Zr6Nb3C2N7 (P-6m2) was studied in DFT-r2SCAN, where its shear modulus equals 175 GPa and its Young's modulus equals 432 GPa.
SnSi6 (P21/m) was studied in DFT-r2SCAN, where its magnetic moment equals 0.0 μB per atom.
Cr<sub>5</sub>B<sub>2</sub> (C2/c) was studied in DFT-r2SCAN, where its largest atomic moment equals 1.16 μB, its magnetisation equals 0.00 T and its size of the spin polarisation at Fermi level equals 0.00 %.
Within DFT-r2SCAN, CuZnGaS3 (C2221) is found to have a magnetic moment of 0.0 μB per atom.